Formula  Symmetry  Case  Method  Remark  Result
cubic Y2O3  Ia-3  interstitial O, net spin 0 μB at charge 0 and 1 μB at charge -1, in a metastable form at charge 0  HSE06  a lower electronic state was found; one charge is never the lowest (negative U); one vibration describes it poorly; such values missed their lab check  Huang–Rhys factor S for relaxation in charge state 0 from the geometry of charge state -1 62; effective mode energy in charge state 0, one-dimensional 0/-1 configuration coordinate 44 meV; effective mode energy in charge state -1, one-dimensional 0/-1 configuration coordinate 32 meV
quartz (SiO2)  P3221  pair made of a nitrogen atom occupying an oxygen lattice site and hydrogen in an interstitial position, net spin 1 μB at charge -1 and 0 μB at charge -2, in a metastable form at charge -2  r2SCAN  one charge is never the lowest (negative U); the pair isn't bound at some charges; one vibration describes it poorly; such values missed their lab check  Huang–Rhys factor S for relaxation in charge state -1 from the geometry of charge state -2 20; effective mode energy in charge state -1, one-dimensional -1/-2 configuration coordinate 107 meV; effective mode energy in charge state -2, one-dimensional -1/-2 configuration coordinate 59 meV; emission linewidth at 0 K for hole capture by the -2 charge state 0.60 eV
zircon-type ZrSiO4  -  nitrogen atom occupying an oxygen lattice site, net spin 1 μB at charge +4 and 2 μB at charge +3  HSE06  it has rearranged away from the named sites; the same atoms are lower as another defect; one charge is never the lowest (negative U); one vibration describes it poorly; from an extrapolated curve; such values missed their lab check  Huang–Rhys factor S for relaxation in charge state +4 from the geometry of charge state +3 62
monoclinic ZrO2  -  gold atom occupying a zirconium lattice site, net spin 1 μB at charge -2 and 0 μB at charge -3, in a metastable form at charge -2  HSE06  it has rearranged away from the named sites; one vibration describes it poorly; such values missed their lab check  Huang–Rhys factor S for relaxation in charge state -2 from the geometry of charge state -3 90; effective mode energy in charge state -2, one-dimensional -2/-3 configuration coordinate 16 meV; Huang–Rhys factor S for relaxation in charge state -3 from the geometry of charge state -2 86; effective mode energy in charge state -3, one-dimensional -2/-3 configuration coordinate 17 meV
ordered Hf0.5Zr0.5O2  Pc  nitrogen in an interstitial position, net spin 0 μB at charge +3 and 1 μB at charge +2, in a metastable form at charge +2  HSE06  one vibration describes it poorly; such values missed their lab check  Huang–Rhys factor S for relaxation in charge state +3 from the geometry of charge state +2 34; effective mode energy in charge state +3, one-dimensional +3/+2 configuration coordinate 54 meV; effective mode energy in charge state +2, one-dimensional +3/+2 configuration coordinate 38 meV
hexagonal La2O3  P-3m1  C on La's site, net spin 1 μB at charge -2 and 2 μB at charge -3, in a metastable form at charge -3  DD-r2SCAN  it has rearranged away from the named sites; one charge is never the lowest (negative U); the same atoms are lower as another defect; one vibration describes it poorly; such values missed their lab check  Huang–Rhys factor S for relaxation in charge state -2 from the geometry of charge state -3 47; effective mode energy in charge state -2, one-dimensional -2/-3 configuration coordinate 20 meV; effective mode energy in charge state -3, one-dimensional -2/-3 configuration coordinate 19 meV
quartz-type GeO2  -  germanium monovacancy, net spin 0 μB at charge 0 and 1 μB at charge -1, in a metastable form at charge 0  HISS  a lower electronic state was found; it has rearranged away from the named sites; one charge is never the lowest (negative U); one vibration describes it poorly; such values missed their lab check  Huang–Rhys factor S for relaxation in charge state 0 from the geometry of charge state -1 110; effective mode energy in charge state 0, one-dimensional 0/-1 configuration coordinate 41 meV; effective mode energy in charge state -1, one-dimensional 0/-1 configuration coordinate 53 meV
sphalerite ZnSe  -  selenium monovacancy, net spin 0 μB at charge +2 and 1 μB at charge +1  r2SCAN  one charge is never the lowest (negative U); one vibration describes it poorly; from an extrapolated curve; such values missed their lab check  Huang–Rhys factor S for relaxation in charge state +1 from the geometry of charge state +2 69
4H-SiC  -  pair made of a nitrogen atom occupying a carbon lattice site and an oxygen atom occupying a carbon lattice site, on the hexagonal site of C and the quasi-cubic site of C, net spin 0 μB at charge +1 and 1 μB at charge 0, in a metastable form at charge +1  HISS  one charge is never the lowest (negative U); one vibration describes it poorly; from an extrapolated curve; such values missed their lab check  Huang–Rhys factor S for relaxation in charge state 0 from the geometry of charge state +1 27
monoclinic InGaZnO4  P2/m  pair made of a nitrogen atom occupying an oxygen lattice site and a tin atom occupying an indium lattice site, with its cations ordered, on the In site with 6 O neighbours at a mean 2.19 Å and the O site with 1 Ga + 3 In neighbours at a mean 2.15 Å, net spin 1 μB at charge +3 and 2 μB at charge +2, in a metastable form at charge +2  r2SCAN  it has rearranged away from the named sites; one charge is never the lowest (negative U); the pair isn't bound at some charges; one vibration describes it poorly; such values missed their lab check  Huang–Rhys factor S for relaxation in charge state +3 from the geometry of charge state +2 49; effective mode energy in charge state +3, one-dimensional +3/+2 configuration coordinate 21 meV; effective mode energy in charge state +2, one-dimensional +3/+2 configuration coordinate 17 meV
wurtzite AlN  -  aluminum-on-nitrogen antisite defect, net spin 0 μB at charge +4 and 1 μB at charge +3  DD-r2SCAN  the same atoms are lower as another defect; one charge is never the lowest (negative U); an unsure charge correction; one vibration describes it poorly; such values missed their lab check  Huang–Rhys factor S for relaxation in charge state +4 from the geometry of charge state +3 43; effective mode energy in charge state +4, one-dimensional +4/+3 configuration coordinate 32 meV; Huang–Rhys factor S for relaxation in charge state +3 from the geometry of charge state +4 44; effective mode energy in charge state +3, one-dimensional +4/+3 configuration coordinate 24 meV; PL band width W(0 K) for electron capture by the +4 state 0.42 eV; emission linewidth at 0 K for hole capture by the +3 charge state 0.44 eV
β-Ga2O3  C2/m  pair made of a zirconium atom occupying a gallium lattice site and a gallium monovacancy, on the Ga site with 4 O neighbours at a mean 1.84 Å and the Ga site with 4 O neighbours at a mean 1.84 Å, net spin 2 μB at charge +2 and 1 μB at charge +1  DD-r2SCAN  the same atoms are lower as another defect; one charge is never the lowest (negative U); the pair isn't bound at some charges; one vibration describes it poorly; such values missed their lab check  Huang–Rhys factor S for relaxation in charge state +2 from the geometry of charge state +1 68; effective mode energy in charge state +2, one-dimensional +2/+1 configuration coordinate 21 meV; Huang–Rhys factor S for relaxation in charge state +1 from the geometry of charge state +2 80; effective mode energy in charge state +1, one-dimensional +2/+1 configuration coordinate 31 meV; PL band width W(0 K) for electron capture by the +2 state 0.51 eV
wurtzite ZnO  P63mc  tellurium atom occupying an oxygen lattice site, net spin 0 μB at charge +2 and 1 μB at charge +1  DD-r2SCAN  a lower electronic state was found; one vibration describes it poorly; such values missed their lab check  Huang–Rhys factor S for relaxation in charge state +2 from the geometry of charge state +1 37; effective mode energy in charge state +2, one-dimensional +2/+1 configuration coordinate 36 meV; Huang–Rhys factor S for relaxation in charge state +1 from the geometry of charge state +2 64; effective mode energy in charge state +1, one-dimensional +2/+1 configuration coordinate 30 meV
anatase TiO2  -  titanium monovacancy, net spin 2 μB at charge 0 and 1 μB at charge -1, in a metastable form at charge 0  r2SCAN  one charge is never the lowest (negative U); one vibration describes it poorly; from an extrapolated curve; such values missed their lab check  Huang–Rhys factor S for relaxation in charge state 0 from the geometry of charge state -1 43
monoclinic HfO2  -  iron in an interstitial position, net spin 3 μB at charge +1 and 2 μB at charge 0  DD-r2SCAN  one vibration describes it poorly; from an extrapolated curve; such values missed their lab check  Huang–Rhys factor S for relaxation in charge state 0 from the geometry of charge state +1 64
diamond-cubic Ge  -  pair made of arsenic on a lattice site and carbon on a lattice site, net spin 0 μB at charge +1 and 1 μB at charge 0  HISS  a lower electronic state was found; the pair isn't bound at some charges; one vibration describes it poorly; from an extrapolated curve; such values missed their lab check  Huang–Rhys factor S for relaxation in charge state 0 from the geometry of charge state +1 43